DFT results

We ran r²SCAN with semicore states on an O atom (bonded to 3 In and 1 Ga at 1.81 to 2.55 Å) in a-In-Ga-O (cation ratio In:Ga = 3:1) (defect-free, quenched sample 1) (remark: such values missed their lab check; a learned potential made the glass) and found that its ¹⁷O C_Q is 4.03 MHz.

When interstitially incorporated Ca in amorphous Si4O5N2 (Fermi level at mid-gap) is calculated with DD-PBE0 on r²SCAN geometries (remark: not checked against measurements; a learned potential made the glass; no lower charge was tried), the lowest-energy charge state is 2 e.

When LaIrIn5 [#123] (r2SCAN structure) is calculated with LAK + Boltzmann transport with a constant mean free path (remark: not checked against measurements), the transverse orbital magnetoresistance Δρ/ρ at Bλ = 100 T nm (averaged over three axes) is 2.2 %, the transverse orbital magnetoresistance Δρ/ρ at Bλ = 1000 T nm (averaged over three axes) is 46 %, the relative resistivity change from orbital motion in a longitudinal magnetic field, averaged over three axes at Bℓ = 100 T nm is 0.64 % and the relative resistivity change from orbital motion in a longitudinal magnetic field, averaged over three axes at Bℓ = 1000 T nm is 12 %.

We ran r2SCAN meta-GGA on ZrO2 (polar orthorhombic Pca2₁) doped with Sr on 3.12% of the cation sublattice and charge-balanced by vacancies on 1.56% of O sites ((111) film at +1% biaxial strain, one quasi-random Zr31SrO63 cell, uniform polarization reversal through the tetragonal structure) (remark: not checked against measurements) and found that its ferroelectric switching barrier is 28.5 meV per formula unit, its energy of the switched state referenced to the as-built state, dopants staying on the same sites is 19.3 meV per formula unit and its spontaneous polarization Ps (half the switched charge along c) is 43.7 μC/cm².

When a shorted thin-film capacitor of wurtzite-structured AlN(0001) with Ni-terminated NiSi2(001) as top and bottom electrodes (8 cation planes thick, fluorite-type NiSi2 strained to fit the film, abrupt single-domain model, at the interface that the polarization points toward) is calculated with r²SCAN+rVV10 (remark: not checked against measurements; an electrode reconstructed), the distance between the film's outermost cation plane and the first electrode plane is 1.77 angstrom, the buckling of the first electrode layer is 0.37 angstrom, the Bader charge summed over the near half of the electrode, per interface area is -5.22 e/nm², the avg. Bader charge, outermost film N is -2.36 e and the greatest out-of-plane protrusion of the film's N atoms past its interfacial cation layer is -0.55 angstrom.

When P on C's site next to a vacancy of C in 4H-SiC [P63mc] (4H polytype, charge +2, spin 1/2, on the quasi-cubic site of C and the quasi-cubic site of C, about C1 symmetry, nucleus: C with 4 Si at 1.87 to 1.90 Å, 4.96 Å from the atom with the most spin, mean of 2 alike) is calculated with PBEsol on HSE06 geometries, the isotropic ¹³C hyperfine coupling constant is 22.3 MHz, the ¹³C anisotropic hyperfine parameter b (A∥ = a + 2b) is 3.26 MHz and the spin-up minus spin-down electron count in the atom's Voronoi cell is 0.033 electrons.

We ran RPBE//rev-vdW-DF2 on Hf2Zn [#139] (remark: not checked against measurements) and found that its ΔHf(298 K), harmonic approximation is -0.171 eV atom⁻¹.

We ran PBEsol + non-self-consistent spin-orbit coupling on rescaled r²SCAN geometries on a free-standing 0.39 nm thick (100) film of Ir [Fm-3m] (2 atomic layers, 300 K, current along [011]) (remark: not checked against measurements; the relaxation wasn't fully converged; functionals differ widely on its moments) and found that its ballistic-limit G/W (chemical potential shift Δμ = -0.2 eV) is 10.1 G₀/nm, its ballistic-limit G/W (chemical potential shift Δμ = -0.1 eV) is 10.8 G₀/nm, its ballistic-limit G/W (chemical potential shift Δμ = +0.1 eV) is 10.0 G₀/nm and its ballistic-limit G/W (chemical potential shift Δμ = +0.2 eV) is 8.80 G₀/nm.

When an In atom (bonded to 5 O; 3.82 Å from the defect) (the higher in coupling of 2 such) at interstitial H (charge -1; as H on metal; nearest metals Zn at 1.7 Å, Zn at 1.7 Å, In at 2.7 Å, In at 3.2 Å and Zn at 3.4 Å) in amorphous In-Ga-Zn oxide (In:Ga:Zn = 2:1:2) is calculated with r2SCAN meta-GGA (remark: such values missed their lab check, which had only other elements; a learned potential made the glass; usually not the lowest form at this charge), the indium-115 quadrupolar coupling C_Q is 153 MHz and the asymmetry ηQ of the quadrupole coupling tensor is 0.30.

When single Au atom on freestanding 1H-WS2 monolayer with two adjacent S column vacancies (four S atoms missing) is calculated with rev-vdW-DF2 on r²SCAN+rVV10 geometries (remark: not checked against measurements), the activation energy for penetration of the sheet from the site where it lands is 3.14 eV.

When the isolated neutral Te–Ba diatomic system (lowest electronic state found, head-on collision, by centre-of-mass energy) is calculated with scalar-relativistic MP2 (remark: not checked against measurements), the minimum internuclear distance at a collision energy of 1000 eV is 0.751 angstrom and the minimum internuclear distance at a collision energy of 3000 eV is 0.538 angstrom.

We ran rev-vdW-DF2 on cleavage of hydrogen from surface-bound CH3C, with CH2C and H both staying adsorbed, on RuAl(100) terminated by aluminum (remark: not checked against measurements) and found that its reaction energy at infinite separation of the adsorbed species is 0.16 eV.

When the gas-phase ion-pair formation e⁻ + BF(NH2) → B(NH2)⁺ + F⁻ + e⁻ is calculated with r²SCAN-D4//ωB97X-D3(BJ) (remark: not checked against measurements), the thermodynamic threshold (T = 0 K) is 11.28 eV.

When a Si dangling bond bonded to two O atoms and one Si atom near the interface between SiO2 and Si(110) (1.4 Å into the amorphous SiO2 from interface 1, total charge 0, reaction: Si• + NH3 → Si-NH2 + H) is calculated with r²SCAN + transition-state theory with a kT/h prefactor (remark: one path at one site in one model; the released atom ends up bonded, not free; an end point may not be fully relaxed; more than one step, with one saddle converged; not checked against measurements), the common logarithm of the forward rate coefficient in s⁻¹, with zero-point correction, at 125 °C is 10.8 and the common logarithm of the forward rate coefficient in s⁻¹, with zero-point correction, at 400 °C is 11.9.

When Pca2₁ ZrO2 with 6.25% Sn on the cation sites (stress-free, one quasi-random Zr30Sn2O64 cell, lowest unconstrained path found for polarization reversal in 32 formula units) is calculated with r²SCAN+rVV10 (remark: the saddle is unconfirmed), the volume per cation site (TS) is 34.07 Å³ and the computed VBM–CBM gap (at the transition state) is 4.49 eV.

When an Al atom (bonded to 5 O at 1.72 to 2.21 Å; 1.9 Å into the amorphous Al2SiO5 from the interface at the Ga face (0001) of GaN) in a stack of Al2SiO5 on GaN(0001) is calculated with HSE06 ΔSCF (remark: atoms' shifts narrowly missed their lab check; one small model of the interface; the frozen core made Al's shifts 12% off in test molecules), the Al 2p chemical shift from the average binding energy in the bulk-like region of the amorphous Al2SiO5 is -0.45 eV.